DFT results

Formula, Space group, Case, Functional, Remark, Result
cubic K₂PtBr₆, Fm3̄m, -, HSE06 + spin-orbit coupling, -, electrical conductivity per relaxation time σ/τ of the undoped material at 900 K 7.8e-05 ×10¹⁸ per Ω m s
monoclinic Sc₂GeO₅, C2/c, free carriers (electrons), HSE06 + spin-orbit coupling, -, largest ratio of power factor to scattering time at room temperature with a thermopower of at least 100 μV/K in magnitude 4.0 ×10¹⁰ W/(m K² s)
tetragonal VPd₅Au₂, I4/mmm, Mössbauer signal from 197Au nuclei, r²SCAN, -, Au quadrupole splitting 0.26 mm/s; Vzz(Au) 2.48 ×10²¹ V/m²; EFG asymmetry (Au) 0.01
tetragonal ReGaSi, P4/nmm, -, r2SCAN + spin-orbit coupling, "The undoped crystal's own electrons and holes change the coefficient by 10 μV/K or more up to 10¹⁸ per cm³ at 300 K, up to 10¹⁹ at 600 K and up to 10²⁰ at 900 K, and the second set's often at heavier doping and lower temperature too. Those values hang on the gap, and on giving electrons and holes the same relaxation time. HSE06 gives these bands a gap of 0.63 eV", "S (undoped, 900 K) 5 μV K⁻¹"
monoclinic Ca₄Nb₂O₉, P2₁/c, "calcium on the niobium site, Wyck. 4e, frac. coords 0.33 0.51 0.16, defect's lowest-energy growth limit", r2SCAN with HSE06 band edges, -, ΔHf (EF = E_VBM + Eg/2) 2.54 eV
Fe₀.₇₁B₀.₁₈Zr₀.₁₁ metallic glass, -, -, r²SCAN, a learned potential made the glass; the density missed its lab check, mean coordination by solid-angle shells 12.045; mean bond length by solid-angle shells 2.558 Å
hexagonal MnN, P6₃/mmc, -, r²SCAN, -, ρλ along the worst axis 20.7 ×10⁻¹⁶ Ω m²
V4Cr3Rh, P4/mmm, -, r²SCAN, -, spin-wave exchange stiffness D 10000 meV Å²; Aex 24 pJ/m
"a-O-W (25 at.% W, balance O)", -, "substitutional chromium on the tungsten site, mean value for the sites sampled", r²SCAN, the same calculation in HSE06 failed its lab check; a learned potential made the glass, (2-/3-) triple acceptor level above the valence band 2.12 eV; (3-/4-) transition level above the valence band 2.70 eV
orthorhombic LiCuMnO₄, Imma, -, r²SCAN, -, Curie-Weiss temperature θCW -141 K
triclinic C₃₀H₂₂N₂, P1̄, -, r2SCAN+rVV10 shifted to the HSE06 gap, -, constringence 5.6
YIr2Al10, Cmcm, 193Ir Mössbauer spectrum, r²SCAN, -, Ir quadrupole splitting 0.57 mm/s; Vzz(Ir) 3.28 ×10²¹ V/m²; EFG asymmetry (Ir) 0.87